According to r²SCAN+rVV10, Li₃PuSe₈Y₃ (space group R3̄m) has a net magnetic moment μ of 0.00 μB/atom. At the r2SCAN level, Se₃Ti₂ (space group C2/m) shows a net magnetic moment μ of 0.00 μB/atom. At the r2SCAN level, ScFeC (space group C2/m) shows a net magnetic moment μ of 0.00 μB/atom. At the r²SCAN+U+rVV10 level, KCoMnCl5 (space group C2/c) shows a net magnetic moment μ of 0.00 μB/atom. According to r2SCAN, CuO₇P₂Zn (space group P2₁/c) has a net magnetic moment μ of 0.00 μB/atom. At the r2SCAN level, Ag₂HK₃O₁₄P₄ (space group P1̄) shows a net magnetic moment μ of 0.00 μB/atom. At the r2SCAN level, F₁₀Pu₃Rb (space group Fm3̄m) shows a net magnetic moment μ of 0.71 μB/atom. At the r2SCAN level, FeNi14Sb (space group P4/mmm) shows a net magnetic moment μ of 0.74 μB/atom.